| formula | symmetry | system | theory | result |
|---|---|---|---|---|
| Sr$_6$SeTe$_5$(010) slab | C2/m | 6.9 Å film | r²SCAN | calculated minimum direct energy gap 1.460 eV |
| CoRu$_3$Ni$_3$ | Imm2 | - | HISS | magnetic moment 1.03 Bohr magnetons per atom |
| VW(001) slab | Fd-3m | 12.2 Å film | PBEsol | calculated VBM–CBM gap 0.00 eV |
| Ba$_3$MgFe$_2$O$_9$ | P-3m1 | neutral vacant O site (VO) (next to 2 Fe), 30-atom cell | GAM | net spin magnetization integrated over the cell 0.000 μB; largest on-site spin moment 3.126 μB |